Computed values

InGaZnO4 (indium gallium zinc oxide) (space group No. 10), F interstitial defect (F_i), ordered cation arrangement, net magnetization 1 μB (q = 0), 0 μB (q = -1) by HISS (remark: such values missed their lab check) → vertical emission energy if radiative (electron capture at charge 0) 0.56 eV, vertical photoionization energy (hole release from charge 0) 3.48 eV
I41/amd TiO2 (anatase) as a freestanding (101) slab 4 cation layers thick, 2×1 supercell, 2 × (O adsorbed as peroxide) per 39 Å² cell on each surface by r2SCAN+rVV10 (remark: not checked against measurements; these methods wrongly put other TiO2 phases below rutile) → energy relative to the bulk rutile (P42/mnm) phase and free O2 at 0 K 409.5 meV per cation, energy of the crystal that it was cut from relative to the bulk rutile (P42/mnm) phase -4.3 meV per cation
asymmetric 78° (5 1 3)/(-5 2 1) bicrystal boundary in NiSi (MnP prototype) by r²SCAN → excess volume per area 0.14 Å, shortest Si-Si distance 2.44 Å, shortest Si-Ni distance 2.17 Å, shortest Ni-Ni distance 2.41 Å
gaseous FeCpH, name: (cyclopentadienyl)hydridoiron by ωB97M-V without VV10//ωB97X-D3(BJ) → dipole moment 1.65 D
α-aluminum(III) oxide, C interstitial defect (C_i), spin state with total moment 0 μB for defect charge +2 and 1 μB for defect charge +1, metastable form of the defect at charge +2 by DD-r2SCAN (remark: the same atoms are lower as another defect; one charge is never the lowest (negative U)) → mass-weighted displacement ΔQ between the charge states (+2/+1) 3.37 amu^½ Å, largest displacement of an atom between the charge states (+2/+1) 0.54 Å
LiNbO3-type lithium metatantalate, substitutional P impurity at the O site (P_O), μ_i = μ_i(pure element) for every species by HSE (remark: an unsure finite-size correction; not checked against measurements) → formation energy with Fermi level in mid gap 2.45 eV, most stable charge with Fermi level in mid gap 7 e, formation energy with Fermi level at valence band top (charge +7) -16.76 eV
shorted KNbO3-based FeCAP (P4mm phase, (001) orientation) with Au(001) electrodes, 17 cation planes thick, ending in NbO2, fcc Au strained to fit the film, abrupt single-domain model by r2SCAN+rVV10 (remark: the same calculation in HSE06 missed its lab check; sensitive to the k-mesh; carriers spilled into the film in r2SCAN+rVV10, so barriers and fields reflect a pinned band edge, not the interface) → electron barrier (interface that the polarization points away from) -0.29 eV, electron barrier (interface that the polarization points toward) -0.34 eV, hole barrier (interface that the polarization points away from) 2.26 eV, hole barrier (interface that the polarization points toward) 2.31 eV
(-111)-oriented monoclinic HfO2 after surface hydroxylation (2.3 × 10¹⁴ terminal and 2.3 × 10¹⁴ bridging OH groups/cm²), intact adsorbed NH3, 0.76 nm⁻² coverage by r2SCAN on r2SCAN+rVV10 geometries → shift of the vacuum level by the adsorbate (relative to the adsorbate-free surface) -0.47 eV
In-doped, O-deficient anatase TiO2 (2 In_Ti + 1 V_O in 8 f.u.), most stable ordering identified (P1), optimized at zero stress, undistorted anatase axes labeled so that a ≤ b, single-domain state at 0 K and fixed strain by r2SCAN+rVV10 with PBEsol's Born charges and ε∞ (remark: this method missed its lab check; the anatase cell is probably only metastable; the anatase cell is partly reconstructed) → lowest principal static permittivity 19.3, middle principal static permittivity 23.2, highest principal static permittivity 32.5
bare Al(111), Br atom (bonded to Al of the surface) of reacted HBr (split into Br (on Al) and H (on Al)), coverage 0.91 per nm² by RPBE ΔSCF on r2SCAN+rVV10 geometries (remark: not checked against measurements; other products may be lower) → core-level Br 3d5/2 binding-energy shift (relative to Br bonded to H in gaseous HBr, after adding the adsorbate-free surface's work function) -4.92 eV
m-zirconium(IV) oxide, substitutional S impurity at the O site (S_O), q = +2, 3-fold coordinated O site, host O–Zr bond lengths 2.05–2.16 Å by r²SCAN → Bader charge of O (one atom 2.1 Å from the defect's centre) -1.19 e, Bader charge of Zr (mean over 2 atoms 2.3 Å from the defect's centre) 2.57 e, Bader charge of O (one atom 2.7 Å from the defect's centre, the lower in value of 2 sorts there) -1.37 e, Bader charge of O (one atom 2.7 Å from the defect's centre, the higher in value of 2 sorts there) -1.27 e, Bader charge of O (mean over 3 atoms 2.8 Å from the defect's centre) -1.32 e, Bader charge of Zr (one atom 2.8 Å from the defect's centre) 2.63 e
glassy HfAl2O5, one H2O molecule, at one supercell's bottleneck, with a closest H–O contact of 1.30 Å and its centre 1.73 Å from the nearest atom of the empty host by transition-state theory on r2SCAN+rVV10 (remark: not checked against measurements; a learned potential made the glass; may hold only below about 10^-1 Pa; for the intact gas, which may also react with the glass; uncertain by an order of magnitude or more; a real film may be far more permeable) → log10 of the permeability in mol/(m s Pa) (that cell's, dilute gas, 25 °C) -39.7
the gas-phase dissociative ionization e⁻ + Hf(EtCp)(NMe2)3 → Hf(EtCp)(NMe2)2⁺ (rearranged) + NMe2 + 2 e⁻ by r2SCAN-D4//ωB97X-D3(BJ) (remark: not checked against measurements) → thermochemical threshold energy at 0 K 8.53 eV
Li3In2 (space group R-3m), r2SCAN structure by LAK + Boltzmann transport with a constant relaxation time (remark: the same calculation in r2SCAN missed its lab check on Hall coefficients for a constant mean free path) → ordinary weak-field Hall coefficient at 295 K (negative if electron-like) (field along a) 1.92 ×10⁻¹⁰ m³/C, ordinary weak-field Hall coefficient at 295 K (negative if electron-like) (field along c) 4.86 ×10⁻¹⁰ m³/C, ordinary weak-field Hall coefficient at 295 K (negative if electron-like) (averaged over directions) 2.90 ×10⁻¹⁰ m³/C
bare (110) face of molybdenum, reaction Mo(C6H6)2 → C12H11Mo* + H* (by C-H scission) at a full inhibitor layer of acetic acid (bound by AcOH → C2H3O* + O* + ½ H2; 3.9 per nm²), surface cell area 1.54 nm², p = 10 Pa by transition-state theory on optB88-vdW//r2SCAN+rVV10 (remark: not checked against measurements; the top may be a constrained point on the way into the layer; with estimated vibrations) → Arrhenius activation energy of the reaction from the adsorbed state (250 °C) 2.24 eV, log10 of the rate constant of the reaction from the adsorbed state in s⁻¹ (250 °C) -9.8, log10 of the reverse rate constant in s⁻¹ (250 °C) 7.2
gas-phase dissociative electron attachment e⁻ + i-C4H10 → iBu + H⁻, parent molecule: isobutane by CCSD(T)//ωB97X-D3(BJ) (remark: not checked against measurements) → thermochemical threshold energy at 0 K 3.60 eV
β-trisilicon tetranitride, Si-on-N antisite defect neighboring a N vacancy (Si_N–V_N), charge +2, C1 symmetry, atom: the defect's Si, with 1 N and 3 Si as neighbours by r²SCAN → single-atom (Einstein) wavenumber (stiffest axis, with all other atoms held) 548 cm-1, single-atom (Einstein) wavenumber (middle axis, with all other atoms held) 539 cm-1, single-atom (Einstein) wavenumber (softest axis, with all other atoms held) 364 cm-1
In4PbBi3 (space group No. 140), r2SCAN lattice parameters and atomic positions by LAK (remark: without dispersion, so weakly bound layers or chains may lie too far apart) → mean Fermi velocity 7.03 ×10⁵ m/s
step Ti(CH3CH(CH3)O)* → Ti* + CH3CH(CH3)O* on the N/Ti-terminated TiN(100) surface by rev-vdW-DF2 (remark: this method puts whole depositions too far uphill) → reaction energy (each species adsorbed separately) 1.17 eV
the gas-phase reaction CH3CH2CH2CH3 → 2 C2H5 by ωB97M-V//PBE0-D3(BJ) in PySCF → reaction enthalpy at 298 K 366.8 kJ/mol
Bi2Nb3S6 (space group No. 193), r2SCAN lattice parameters and atomic positions by GGA-PBEsol → product ρλ of resistivity and mean free path (constant mean free path, along a) 29.3 ×10⁻¹⁶ Ω m², product ρλ of resistivity and mean free path (constant mean free path, along c) 54.9 ×10⁻¹⁶ Ω m², product ρλ of resistivity and mean free path (constant mean free path, from the conductivity's mean over directions) 34.7 ×10⁻¹⁶ Ω m²
gaseous SnMe3(OH), name: hydroxotrimethyltin by ωB97X-D3(BJ) → shortest Sn-C distance (center to ligand) 2.119 Å, longest Sn-C distance (center to ligand) 2.130 Å, Sn-O distance 1.982 Å, smallest C-Sn-C angle 112 degrees, largest C-Sn-C angle 114 degrees, smallest C-Sn-O angle 102 degrees
LiPtGa2 (space group No. 225) by RPBE (remark: not checked against measurements) → ballistic conductance per area (across the (001) plane) 0.665 ×10¹⁵ S/m², ballistic conductance per area (across the (110) plane) 0.646 ×10¹⁵ S/m², ballistic conductance per area (across the (111) plane) 0.665 ×10¹⁵ S/m², ballistic conductance per area (mean over all planes) 0.658 ×10¹⁵ S/m²
single Ti adatom on a free-standing pristine 1T-PtSe2 monolayer, TS for passing through the sheet by r2SCAN+rVV10 → distance from the sheet's mid-plane 1.05 Å, Bader charge of Ti 1.63 e, Hirshfeld moment of Ti 0.00 μB, net spin moment 0 μB, shortest Ti-Se distance 2.42 Å, shortest Ti-Pt distance 2.48 Å